First-principles data

formula, system, method, remark, result
amorphous In-Ga-Zn oxide (In:Ga:Zn = 5:1:6), "In atom (bonded to 6 O; 3.42 Å from the defect) at interstitial H (charge -1; as H on metal; nearest metals Zn at 1.7 Å, Zn at 1.8 Å, In at 2.6 Å, In at 2.9 Å and Ga at 3.0 Å)", DFT (r2SCAN), "such values missed their lab check, which had only other elements; a learned potential made the glass; usually not the lowest form at this charge", ¹¹⁵In quadrupolar coupling constant C_Q 291 MHz; asymmetry parameter of the nuclear quadrupole interaction 0.52
"one Ga atom on free-standing monolayer 1H-MoS2 with a 21.8° tilt boundary of pentagons and heptagons, with Mo-Mo bonds", where it lands, r2SCAN+rVV10, this method missed its lab check, absolute out-of-plane displacement from the sheet mid-plane 2.85 angstrom
gas-phase ion-pair formation e⁻ + SiMe2(NH2)2 → SiMe(NH2)2⁺ + CH3⁻ + e⁻, -, PBE0-D3(BJ)//ωB97X-D3(BJ), not checked against measurements, minimum energy thermochemically required for the reaction at 0 K 9.35 eV
SiCl4 adsorbed on Si-terminated hexagonal MoSi2(10-11), -, r2SCAN+rVV10//rev-vdW-DF2, the same calculation in rev-vdW-DF2 missed its lab check, "adsorption energy, with more negative values meaning stronger binding -0.43 eV; formation energy w.r.t. HCl(g) + SiH₄(g) + H₂(g) -3.76 eV"
gas-phase electron-impact dissociative ionization e + ReCl₅ → ReCl₄⁺ + Cl + 2e, -, ωB97M-V//ωB97X-D3(BJ), not checked against measurements, minimum energy thermochemically required for the reaction at 0 K 10.92 eV
adsorbed H₂O + adsorbed I → adsorbed HI + adsorbed OH on Al-terminated Al₃Ti(110), -, RPBE//rev-vdW-DF2, not checked against measurements, "reaction energy relative to isolated adsorbed species, without coadsorbate interactions 0.58 eV"
polar orthorhombic (Pca21) HfO₂ with Ti on 3.12% of the cation sites, "stress-free, one quasi-random Hf31TiO64 cell, uniform polarization reversal with oxygen crossing the cation planes, through Pbcm", DFT (LDA), not checked against measurements, switching barrier Eb 158.6 meV per formula unit; total energy change on polarization reversal with the dopant configuration frozen 0.1 meV per formula unit; spontaneous polarization Ps (half the switched charge along c) 67.4 μC cm⁻²
hexagonal gallium mononitride, "P_N-V_N associate, in its lowest form at each charge", DD-r2SCAN, its two charges lie on unlike sites or axes; not checked against measurements, (0/+) CTL above the VBM 2.94 eV; pressure coefficient of the (+1/0) charge transition level with respect to the valence band edge -8 meV/GPa; linear pressure coefficient of E_CBM − ε(+1/0) 46 meV/GPa
O interstitial in amorphous In-Ga-O (In:Ga = 2:1), -, HISS, "a learned potential made the glass; not checked against measurements, and a related check on crystals missed", site-to-site variation (standard deviation) of the 0/-2 defect level 0.27 eV; site-to-site standard deviation of the charge transition level ε(0/-2) relative to the VBM 0.27 eV
a 4-layer stack of H-MoTe2 in AbA CaC AbA BaB stacking, "sites lettered from the bottom, anions in capitals", rev-vdW-DF2 with spin-orbit coupling, not checked against measurements, valence-band maximum (VBM) at K vs. vacuum above the slab -4.950 eV; layer-projected weight of the valence band maximum (VBM) on layer 1 from the bottom 65 %; layer-projected weight of the valence band maximum (VBM) on layer 2 from the bottom 2 %; layer-projected weight of the valence band maximum (VBM) on layer 3 from the bottom 30 %; layer-projected weight of the valence band maximum (VBM) on layer 4 from the bottom 2 %; conduction band edge at a fraction 0.60 of the path from Γ to K with respect to the vacuum level above the slab -4.161 eV
"free-standing Hf₀.₅Zr₀.₅O₂ slab (parent phase: tetragonal P42/nmc, orientation: (110), cation layers: 6)", "indexed on a 3.6 × 3.6 × 5.2 Å cell, Hf and Zr in alternate planes, bare", one-shot HSE06 on r2SCAN+rVV10 orbitals and geometries, not checked against measurements; it may have no barrier to the lower form; only metastable; the k-mesh can miss a band edge, "mean electron affinity χ of the two faces, referenced to the bulk conduction band minimum 2.84 eV"
Si(001)/SiO₂/HfO₂ stack, Si atom (bonded to 3 O at 1.62 to 1.67 Å and 1 Si at 2.39 Å; 1.3 Å from the defect's centre; 2.5 Å into the amorphous SiO2 from the Si/SiO2 interface at the channel's lower face) at an O vacancy (charge 0; 2.2 Å into the amorphous SiO2 from the Si/SiO2 interface at the channel's lower face) in a stack, HSE06 ΔSCF, atoms' shifts narrowly missed their lab check; one small model of the interface; the frozen core made Si's shifts 12% too large in test molecules; includes this model's interface dipole, ΔEB(Si 2p) referenced to the mean EB inside the Si without the defect 2.45 eV